Computed values

With GW (G₀W₀@PBEsol), we obtain for C$_8$H$_8$N$_2$O$_2$ in C2/c, No. 15 (at 3 GPa) a theoretical band gap of 4.08 eV. With RS-DDH, we obtain for Rb$_3$CrO$_8$ in I$\bar{4}$2m, No. 121 a largest spin moment on one atom of 1.479 μB.